Computed values

gas-phase dissociation SiMe3(OAc)⁻ → SiMe3⁻ + OAc
functional: ωB97M-V//ωB97X-D3(BJ)
remark: not checked against measurements; the ion is at best metastable
0 K dissociation energy: 3.54 eV